First-principles data

Formula & System & Method & Remark & Result \\
\hline
bare TiN(100) & reaction [CH3O]* + Ru(tmm)(CO)3 → [CH3O]Ru(tmm)(CO)2* + CO (Ru(tmm)(CO)3 = tricarbonyl(trimethylenemethane)ruthenium) at a full inhibitor layer of trimethoxy(propyl)silane (bound by Si(nPr)(OMe)3 → SiC5H13O2* + CH3O*; 1.7 per nm²), 1.78 nm² cell, gas at 10 Pa & transition-state theory on optB88-vdW//r2SCAN+rVV10 & not checked against measurements; from a constrained structure, not a true saddle; its electronic state is in doubt; the constraint may raise the top; with estimated vibrations & activation energy of the reaction from the adsorbed state, from the local Arrhenius slope at 250 °C 2.33 eV; log10[k(250 °C)/s⁻¹] for the adsorbed precursor state reacting -9.2 \\
bare W(110) & reaction HfCp(NMe2)3 → C11H22HfN3* + H* (by C-H scission; HfCp(NMe2)3 = (cyclopentadienyl)tris(dimethylamido)hafnium) at a full inhibitor layer of methanesulfonic acid (bound by MeSO3H → CH3SO3* + ½ H2; 6.1 per nm²), less one molecule per cell,, 1.48 nm² cell, gas at 10 Pa & transition-state theory on r2SCAN+rVV10 & not checked against measurements; a lower path may exist; the inhibitors move aside, over an unknown barrier; with estimated vibrations & activation energy of the reaction from the adsorbed state, from the local Arrhenius slope at 250 °C 2.30 eV; log10(A / s⁻¹) for the reaction from the adsorbed state at 250 °C 8.2; log10[k(250 °C)/s⁻¹] for the adsorbed precursor state reacting -13.9; log10 of the backward rate constant (s⁻¹) at 250 °C 8.9; log10 of the reactive sticking probability at 250 °C -25.8 \\
amorphous WO3 with 4.1 OH per nm² (a model of tungsten's native oxide) & reaction O-H* + Ru(acac)3 → O-Ru(acac)2* + Hacac (Ru(acac)3 = tris(acetylacetonato)ruthenium), 1.46 nm² cell, gas at 10 Pa & transition-state theory on HSE06-D3(BJ)//r2SCAN+rVV10 & r2SCAN+rVV10 missed its lab check on sticking probabilities; a higher saddle may lie on the way; an unconfirmed saddle; one patch of a glass that a learned potential made & activation energy of the reaction from the adsorbed state, from the local Arrhenius slope at 250 °C 0.55 eV; log10[k(250 °C)/s⁻¹] for the adsorbed precursor state reacting 6.9; log10 of the reactive sticking probability at 250 °C -0.2 \\
bare Pt(111) & reaction [C4H9S]* + HfCl4 → Cl* + [C4H9S]HfCl3 at a full inhibitor layer of butanethiol (bound by BuSH → C4H9S* + ½ H2; 5.4 per nm²), 1.67 nm² cell, gas at 10 Pa & transition-state theory on r2SCAN+rVV10 & not checked against measurements; from a constrained structure, not a true saddle; the products lie above the transition state; with estimated vibrations & activation energy of the reaction from the adsorbed state, from the local Arrhenius slope at 250 °C 1.51 eV; log10(A / s⁻¹) for the reaction from the adsorbed state at 250 °C 12.4; log10[k(250 °C)/s⁻¹] for the adsorbed precursor state reacting -2.1; log10 of the reactive sticking probability at 250 °C -16.0 \\
amorphous Ta$_2$O$_5$ surface bearing 4.7 OH groups per nm² & reaction O-H* + HfI4 → O-HfI3* + HI, supercell area 1.27 nm², p$_{gas}$ = 10 Pa & transition-state theory on rev-vdW-DF2//r2SCAN+rVV10 & this method missed its lab check on sticking probabilities; includes a surface proton's move; one patch of a glass that a learned potential made; the slab has a lower form & activation energy of the reaction from the adsorbed state, from the local Arrhenius slope at 250 °C 0.79 eV; log10[k(250 °C)/s⁻¹] for the adsorbed precursor state reacting 4.0 \\
NH$_2$/NH-terminated amorphous Si$_3$N$_4$ (4.3 NH$_2$/nm², 4.3 NH/nm²) & reaction N-H* + WF6 → N-WF5* + HF at a full inhibitor layer of acetic acid (bound by AcOH + NH2* → C2H3O2* + NH3; 4.3 per nm²), less one molecule per cell,, supercell area 1.16 nm², p$_{gas}$ = 10 Pa & transition-state theory on optB88-vdW//r2SCAN+rVV10 & not checked against measurements; its edge-sharing tetrahedra may be unusually reactive; one patch of a glass that a learned potential made; the slab has a lower form; with estimated vibrations & activation energy of the reaction from the adsorbed state, from the local Arrhenius slope at 400 °C 1.23 eV; log10[k(400 °C)/s⁻¹] for the adsorbed precursor state reacting 4.1; log10 of the backward rate constant (s⁻¹) at 400 °C 1.6; E$_a$ for desorption of the gaseous product (Arrhenius, 400 °C) 0.58 eV; decadic logarithm of the rate constant for release of the gaseous product from the surface in s⁻¹ at 400 °C 11.0; log10 of the reactive sticking probability at 400 °C -8.0 \\
amorphous Al$_2$O$_3$ surface bearing 7.2 OH groups per nm² & reaction [C2H5O]* + MoOCl4 → Cl* + [C2H5O]MoOCl3 at a full inhibitor layer of ethanol (bound by EtOH + OH* → C2H5O* + H2O; 5.4 per nm²), less one molecule per cell,, supercell area 1.11 nm², p$_{gas}$ = 10 Pa & transition-state theory on r2SCAN+rVV10 & not checked against measurements; an unconfirmed saddle; one patch of a glass that a learned potential made; the slab has a lower form; with estimated vibrations & activation energy of the reaction from the adsorbed state, from the local Arrhenius slope at 400 °C 0.54 eV; log10(A / s⁻¹) for the reaction from the adsorbed state at 400 °C 13.2; log10[k(400 °C)/s⁻¹] for the adsorbed precursor state reacting 9.2; log10 of the reactive sticking probability at 400 °C -2.2 \\
amorphous SiO$_2$ surface bearing 4.1 OH groups per nm² & reaction O-H* + Ru(acac)3 → O-Ru(acac)2* + Hacac (Ru(acac)3 = tris(acetylacetonato)ruthenium) at a full inhibitor layer of (dimethylamino)trimethylsilane (bound by SiMe3(NMe2) + H* → SiC3H9* + C2H7N; 2.8 per nm²), supercell area 1.45 nm², p$_{gas}$ = 10 Pa & transition-state theory on optB88-vdW//r2SCAN+rVV10 & not checked against measurements; crowded by its periodic images; from a constrained structure, not a true saddle; one patch of a glass that a learned potential made; the slab has a lower form; with estimated vibrations & activation energy of the reaction from the adsorbed state, from the local Arrhenius slope at 250 °C 3.83 eV; log10[k(250 °C)/s⁻¹] for the adsorbed precursor state reacting -26.4 \\
bare C54-TiSi2(001) & reaction [C4H9S]* + Hf(NMe2)4 → NMe2* + [C4H9S]Hf(NMe2)3 (Hf(NMe2)4 = tetrakis(dimethylamido)hafnium) at a full inhibitor layer of butanethiol (bound by BuSH → C4H9S* + H*; 5.1 per nm²), less one molecule per cell,, 1.57 nm² cell, gas at 10 Pa & transition-state theory on r2SCAN+rVV10 & not checked against measurements; from a constrained structure, not a true saddle; the slab has a lower form; the true top may be higher; with estimated vibrations & activation energy of the reaction from the adsorbed state, from the local Arrhenius slope at 250 °C 2.20 eV; log10(A / s⁻¹) for the reaction from the adsorbed state at 250 °C 8.1; log10[k(250 °C)/s⁻¹] for the adsorbed precursor state reacting -13.1; log10 of the reactive sticking probability at 250 °C -25.6 \\
bare Ru(0001) & reaction Ru(EtCp)(NC4H4) → C11H12NRu* + H* (by C-H scission; Ru(EtCp)(NC4H4) = (ethylcyclopentadienyl)(pyrrolyl)ruthenium) at a full inhibitor layer of butanethiol (bound by BuSH → C4H9S* + ½ H2; 5.7 per nm²), less one molecule per cell,, 1.57 nm² cell, gas at 10 Pa & transition-state theory on optB88-vdW//r2SCAN+rVV10 & not checked against measurements; an unconfirmed saddle; with estimated vibrations & activation energy of the reaction from the adsorbed state, from the local Arrhenius slope at 250 °C 1.26 eV; log10[k(250 °C)/s⁻¹] for the adsorbed precursor state reacting 0.5; log10 of the backward rate constant (s⁻¹) at 250 °C 4.8; log10 of the reactive sticking probability at 250 °C -10.1 \\
amorphous HfO2 with 6.7 OH per nm² & reaction O-H* + HfCp(NMe2)3 → O-Hf(C5H5)(NMe2)2* + HNMe2 (HfCp(NMe2)3 = (cyclopentadienyl)tris(dimethylamido)hafnium) at a full inhibitor layer of 2,2,6,6-tetramethyl-3,5-heptanedione (enol) (bound by Hthd + OH* → C11H19O2* + H2O; 1.7 per nm²), 1.19 nm² cell, gas at 10 Pa & transition-state theory on ωB97M-V//r2SCAN+rVV10 & not checked against measurements; from a constrained structure, not a true saddle; one patch of a glass that a learned potential made; with estimated vibrations & activation energy of the reaction from the adsorbed state, from the local Arrhenius slope at 250 °C 4.31 eV; log10[k(250 °C)/s⁻¹] for the adsorbed precursor state reacting -33.4; log10 of the reactive sticking probability at 250 °C -45.1 \\
bare Cu(111) surface & reaction HfCp2Cl2 → C10H9Cl2Hf* + H* (by C-H scission; HfCp2Cl2 = dichlorobis(cyclopentadienyl)hafnium), supercell area 0.88 nm², p$_{gas}$ = 10 Pa & transition-state theory on r2SCAN+rVV10 & this method missed its lab check on sticking probabilities & activation energy of the reaction from the adsorbed state, from the local Arrhenius slope at 250 °C 0.93 eV; log10(A / s⁻¹) for the reaction from the adsorbed state at 250 °C 12.1; log10[k(250 °C)/s⁻¹] for the adsorbed precursor state reacting 3.1; log10 of the backward rate constant (s⁻¹) at 250 °C 4.1; log10 of the reactive sticking probability at 250 °C -5.4 \\
AlN(0001), with NH2 on three in four of the top Al atoms and NH3 on the rest, carrying the product of N-H* + Mo(NtBu)2(NMe2)2 → N-Mo(NtBu)2(NMe2)* + HNMe2 & reaction Mo(NtBu)2(NMe2)* + H2 → MoH(NtBu)2* + HNMe2, supercell area 1.00 nm², p$_{gas}$ = 10 Pa & transition-state theory on ωB97M-V//r2SCAN+rVV10 & not checked against measurements; the adsorbed and transition states count from slightly different forms of the surface; the polar slab has an unscreened field; the precursor's own reaction is doubtful; the reference surface relaxed to a lower form & activation energy of the reaction from the adsorbed state, from the local Arrhenius slope at 250 °C 1.88 eV; log10[k(250 °C)/s⁻¹] for the adsorbed precursor state reacting -8.8 \\
Si(110):H with one Si–H bond per top-layer atom & reaction Si-H* + SiH3Me → Si-SiH2Me* + H2 (SiH3Me = methylsilane), supercell area 1.25 nm², p$_{gas}$ = 10 Pa & transition-state theory on ωB97M-V//r2SCAN+rVV10 & r2SCAN+rVV10 missed its lab check on sticking probabilities; a lower path may exist & activation energy of the reaction from the adsorbed state, from the local Arrhenius slope at 250 °C 2.77 eV; log10[k(250 °C)/s⁻¹] for the adsorbed precursor state reacting -14.8; log10 of the backward rate constant (s⁻¹) at 250 °C -15.2; log10 of the reactive sticking probability at 250 °C -27.9 \\
amorphous TiO$_2$ surface bearing 4.1 OH groups per nm² & reaction O-H* + Mo(MeCp)(CO)2(NO) → O-Mo(CO)2(NO)* + MeCpH (Mo(MeCp)(CO)2(NO) = dicarbonyl(methylcyclopentadienyl)(nitrosyl)molybdenum), supercell area 1.46 nm², p$_{gas}$ = 10 Pa & transition-state theory on HSE06-D3(BJ)//r2SCAN+rVV10 & r2SCAN+rVV10 missed its lab check on sticking probabilities; one patch of a glass that a learned potential made & activation energy of the reaction from the adsorbed state, from the local Arrhenius slope at 250 °C 1.07 eV; log10[k(250 °C)/s⁻¹] for the adsorbed precursor state reacting 2.5; log10 of the backward rate constant (s⁻¹) at 250 °C 8.6; log10 of the reactive sticking probability at 250 °C -6.3 \\
hydroxylated m-ZrO$_2$($\bar{1}$11), bridging OH coverage 4.5 nm⁻² & reaction C5H7O2* + H2 → Hacac + H* at a full inhibitor layer of acetylacetone (enol) (bound by Hacac + OH* → C5H7O2* + H2O; 3.0 per nm²), supercell area 1.33 nm², p$_{gas}$ = 10 Pa & transition-state theory on ωB97M-V//r2SCAN+rVV10 & r2SCAN+rVV10 missed its lab check on layers' densities and losses & activation energy of the reaction from the adsorbed state, from the local Arrhenius slope at 250 °C 2.35 eV; log10[k(250 °C)/s⁻¹] for the adsorbed precursor state reacting -10.9; log10 of the backward rate constant (s⁻¹) at 250 °C 12.4; E$_a$ for desorption of the gaseous product (Arrhenius, 250 °C) 0.69 eV; decadic logarithm of the rate constant for release of the gaseous product from the surface in s⁻¹ at 250 °C 12.3; log10 of the reactive sticking probability at 250 °C -24.9 \\